Formula, Space group, System, Functional, Result
B4Ge, R-3m, -, MACE-MPA-0 (machine-learned potential), C44 42.43 GPa; Hill-averaged Poisson ratio 0.321; vL (polycrystal) 7.981 km s⁻¹; aggregate shear-wave velocity VS 4.098 km s⁻¹; Debye characteristic temperature from elastic data 643.6 K
SnGeSSe, Pm, +1.5% biaxial strain in the (001) plane, HSE06@PBE, calculated minimum vertical band gap 1.455 eV